With r2SCAN, we obtain for tetragonal SrCoAgP (P4/nmm) a modulus of the cobalt nuclear quadrupole coupling e²Qq/h of 21.6 MHz, a highest ν_NQR(Co) of 4.64 MHz, an electric field gradient (EFG) V_zz at silver nuclei of 11.0 ×10²¹ V/m², an Ag quadrupolar asymmetry parameter η_Q of 0.00, an electric field gradient (EFG) V_zz at phosphorus nuclei of 0.10 ×10²¹ V/m² and a P quadrupolar asymmetry parameter η_Q of 0.00. Calculations on monoclinic C₁₀H₈CdN₂O₂S₂ (P2₁/c) with r2SCAN+rVV10 yield a modulus of the sulfur nuclear quadrupole coupling e²Qq/h of 33.2 MHz and a highest ν_NQR(S) of 16.9 MHz. With r2SCAN+rVV10, we obtain for Rb2CoTe2 (Ibam) a modulus of the cobalt nuclear quadrupole coupling e²Qq/h of 14.1 MHz, a highest ν_NQR(Co) of 2.86 MHz, an electric field gradient (EFG) V_zz at tellurium nuclei of -14.1 ×10²¹ V/m² and a Te quadrupolar asymmetry parameter η_Q of 0.03. With r2SCAN, we obtain for trigonal Mg₂PtAl₆ (P3̄m1) a modulus of the aluminum nuclear quadrupole coupling e²Qq/h of 3.99 MHz and a highest ν_NQR(Al) of 1.13 MHz. With r2SCAN, we obtain for orthorhombic ScZnIn₂ (Cmcm) a modulus of the zinc nuclear quadrupole coupling e²Qq/h of 4.84 MHz, a highest ν_NQR(Zn) of 1.29 MHz, an electric field gradient (EFG) V_zz at indium nuclei of -6.70 ×10²¹ V/m², an In quadrupolar asymmetry parameter η_Q of 0.70, a modulus of the indium nuclear quadrupole coupling e²Qq/h of 125 MHz and a highest ν_NQR(In) of 20.0 MHz. Calculations on tetragonal NiPt₃Zn₄ (I4/mmm) with r2SCAN yield a modulus of the zinc nuclear quadrupole coupling e²Qq/h of 6.37 MHz and a highest ν_NQR(Zn) of 1.77 MHz. With r2SCAN, we obtain for tetragonal Sc₅In₂Sb (I4/mcm) a modulus of the antimony nuclear quadrupole coupling e²Qq/h of 16.6 MHz and a highest ν_NQR(Sb) of 4.97 MHz. Calculations on orthorhombic K₂AuTaSe₄ (Fddd) with r2SCAN+rVV10 yield a modulus of the tantalum nuclear quadrupole coupling e²Qq/h of 333 MHz, a highest ν_NQR(Ta) of 68.7 MHz, an electric field gradient (EFG) V_zz at selenium nuclei of 17.5 ×10²¹ V/m² and a Se quadrupolar asymmetry parameter η_Q of 0.30. Calculations on monoclinic K₂MgPu₂Se₆ (C2/m) with r2SCAN+rVV10 yield a modulus of the magnesium nuclear quadrupole coupling e²Qq/h of 1.15 MHz and a highest ν_NQR(Mg) of 0.345 MHz. With r2SCAN+rVV10, we obtain for tetragonal Sr₄PSe₂Cl (I4/mmm) a modulus of the chlorine nuclear quadrupole coupling e²Qq/h of 0.320 MHz and a highest ν_NQR(Cl) of 0.160 MHz. Calculations on pyrite-type ZnS₂ with r2SCAN yield a modulus of the sulfur nuclear quadrupole coupling e²Qq/h of 39.1 MHz and a highest ν_NQR(S) of 19.5 MHz. With r2SCAN+U, we obtain for tetragonal Sr₂NiF₆ (P4₂/mnm) a modulus of the nickel nuclear quadrupole coupling e²Qq/h of 3.29 MHz and a highest ν_NQR(Ni) of 1.66 MHz. With r2SCAN+rVV10, we obtain for rhombohedral SrCa₈As₆ (R3̄) a modulus of the arsenic nuclear quadrupole coupling e²Qq/h of 17.8 MHz and a highest ν_NQR(As) of 10.0 MHz. Calculations on tetragonal NiPd₂Al₃ (P4/mmm) with r2SCAN yield a modulus of the palladium nuclear quadrupole coupling e²Qq/h of 19.1 MHz and a highest ν_NQR(Pd) of 5.73 MHz. With r2SCAN, we obtain for orthorhombic Y₃Mg₂Rh₃Zn (Amm2) a modulus of the zinc nuclear quadrupole coupling e²Qq/h of 7.93 MHz and a highest ν_NQR(Zn) of 2.35 MHz. With r2SCAN, we obtain for Hf2TiIn (I4/mmm) a modulus of the titanium nuclear quadrupole coupling e²Qq/h of 46.9 MHz, a highest ν_NQR(Ti) of 10.0 MHz, an electric field gradient (EFG) V_zz at indium nuclei of 0.24 ×10²¹ V/m², an In quadrupolar asymmetry parameter η_Q of 0.13, a modulus of the indium nuclear quadrupole coupling e²Qq/h of 4.40 MHz and a highest ν_NQR(In) of 0.732 MHz. Calculations on tetragonal Cu₂CrTe₄ (I4̄2m) with r2SCAN+rVV10 yield a modulus of the chromium nuclear quadrupole coupling e²Qq/h of 3.52 MHz, a highest ν_NQR(Cr) of 1.78 MHz, an electric field gradient (EFG) V_zz at tellurium nuclei of 9.52 ×10²¹ V/m² and a Te quadrupolar asymmetry parameter η_Q of 0.27. Calculations on tetragonal GdSbSe (P4/nmm) with r2SCAN+rVV10 yield a modulus of the antimony nuclear quadrupole coupling e²Qq/h of 529 MHz, a highest ν_NQR(Sb) of 159 MHz, an electric field gradient (EFG) V_zz at selenium nuclei of -6.27 ×10²¹ V/m² and a Se quadrupolar asymmetry parameter η_Q of 0.00. Calculations on cubic Sr₃Ir₄In₄ (I4̄3m) with r2SCAN yield a modulus of the indium nuclear quadrupole coupling e²Qq/h of 400 MHz and a highest ν_NQR(In) of 66.7 MHz. Calculations on tetragonal VCr₂ (I4/mmm) with r2SCAN yield a modulus of the chromium nuclear quadrupole coupling e²Qq/h of 0.637 MHz and a highest ν_NQR(Cr) of 0.318 MHz. With r2SCAN+rVV10, we obtain for Na2SrCaCl6 (R3) a modulus of the calcium nuclear quadrupole coupling e²Qq/h of 0.281 MHz and a highest ν_NQR(Ca) of 0.060 MHz. With r2SCAN, we obtain for CaIn2F6 (C2/c) a modulus of the indium nuclear quadrupole coupling e²Qq/h of 361 MHz and a highest ν_NQR(In) of 59.6 MHz. Calculations on ScMg4 (I4/m) with r2SCAN yield a modulus of the magnesium nuclear quadrupole coupling e²Qq/h of 2.53 MHz and a highest ν_NQR(Mg) of 0.759 MHz. Calculations on rhombohedral Ca₂PdPt₃ (R3̄m) with r2SCAN yield a modulus of the palladium nuclear quadrupole coupling e²Qq/h of 183 MHz and a highest ν_NQR(Pd) of 55.0 MHz. With r2SCAN+rVV10, we obtain for trigonal Cs₂RbI₃ (P3̄m1) a modulus of the rubidium nuclear quadrupole coupling e²Qq/h of 2.73 MHz and a highest ν_NQR(Rb) of 1.36 MHz. With r2SCAN+rVV10, we obtain for triclinic C₉H₁₁NOS (P1̄) a modulus of the nitrogen nuclear quadrupole coupling e²Qq/h of 3.75 MHz, a highest ν_NQR(N) of 3.17 MHz, an electric field gradient (EFG) V_zz at sulfur nuclei of 20.3 ×10²¹ V/m², a S quadrupolar asymmetry parameter η_Q of 0.72, a modulus of the sulfur nuclear quadrupole coupling e²Qq/h of 34.1 MHz and a highest ν_NQR(S) of 18.4 MHz. Calculations on orthorhombic MgAg₂Zn (Imm2) with r2SCAN yield a modulus of the zinc nuclear quadrupole coupling e²Qq/h of 0.947 MHz and a highest ν_NQR(Zn) of 0.284 MHz. With r2SCAN, we obtain for tetragonal Co₂CrGe (P4/mmm) a modulus of the chromium nuclear quadrupole coupling e²Qq/h of 5.17 MHz, a highest ν_NQR(Cr) of 2.59 MHz, an electric field gradient (EFG) V_zz at germanium nuclei of 6.16 ×10²¹ V/m², a Ge quadrupolar asymmetry parameter η_Q of 0.00, a modulus of the germanium nuclear quadrupole coupling e²Qq/h of 29.2 MHz and a highest ν_NQR(Ge) of 4.86 MHz. Calculations on orthorhombic Ca₂Pt₅Ga₄ (Fmmm) with r2SCAN yield a modulus of the gallium nuclear quadrupole coupling e²Qq/h of 40.2 MHz and a highest ν_NQR(Ga) of 21.3 MHz. Calculations on orthorhombic Ca₂Rh₃As₄ (Fmmm) with r2SCAN yield a modulus of the arsenic nuclear quadrupole coupling e²Qq/h of 120 MHz and a highest ν_NQR(As) of 60.0 MHz. With r2SCAN, we obtain for cubic Ti₃Zn₂O (P4₁32) a modulus of the zinc nuclear quadrupole coupling e²Qq/h of 8.47 MHz, a highest ν_NQR(Zn) of 2.54 MHz, an electric field gradient (EFG) V_zz at oxygen nuclei of 0.98 ×10²¹ V/m², an O quadrupolar asymmetry parameter η_Q of 0.00, a modulus of the oxygen nuclear quadrupole coupling e²Qq/h of 0.604 MHz and a highest ν_NQR(O) of 0.181 MHz. Calculations on orthorhombic Ba₂InTiSe₅ (Cmc2₁) with r2SCAN+rVV10 yield a modulus of the titanium nuclear quadrupole coupling e²Qq/h of 37.6 MHz and a highest ν_NQR(Ti) of 8.06 MHz.